r²SCAN+U gives MnGaIrO6 (space group C2/c, monoclinic) (at 600 K) a cutoff frequency for 50% of the phonon heat transport of 73 cm^-1 and a cutoff frequency for 90% of the phonon heat transport of 209 cm^-1.